Simulation summary

formula, space group, case, theory, remark, surface energy σ [J/m2]
RbNaCdO2, C2/c, "(001) surface, 7.2 Å film", LDA, doubtful: it includes the strain energy of another functional's geometry, 0.7
CsBeBr3, "Cmc2_1, orthorhombic", "(010) facet, 14.2 Å film", TM, doubtful: it includes the strain energy of another functional's geometry, 0.1
Pt3Pd2Zn4, "P-3m1, trigonal", "(0001) facet, 8.0 Å film", PET-OMat-S (machine-learned potential), -, 1.3
SrPtZn, "P6_3/mmc, hexagonal", "(11-20) facet, 6.5 Å film", PET-OMat-S (machine-learned potential), -, 0.8
rubidium nickel tribromide (RbNiBr3), "P6_3/mmc, hexagonal", "(10-10) facet, 12.5 Å film", optPBE-vdW, not the ground state; doubtful: it includes the strain energy of another functional's geometry, 0.2
Co5Cu2, "R-3m, rhombohedral", "(11-20) facet, 6.2 Å film", r2SCAN, -, 2.4
SrZn2Ge2, "P4/nmm, tetragonal", "(100) facet, 8.7 Å film", r2SCAN, -, 0.8
SnGe4S4Te, R3m, "(11-20) surface, 3.9 Å film", PET-OMAD-S (machine-learned potential), -, 0.2
CoCrAs2, "Pmn2_1, orthorhombic", "(100) facet, 5.2 Å film", r2SCAN, -, 1.4
Zr2Pd3NiAl2, "P3m1, trigonal", "(11-20) facet, 6.3 Å film", SOGGA, doubtful: it includes the strain energy of another functional's geometry, 2.1
FrGaSSe, "P-1, triclinic", "(110) facet, 10.6 Å film", HSE06, -, 0.2
Cs2MnBr6, "Fm-3m, cubic", "(110) facet, 11.2 Å film", PBEsol, -, 0.1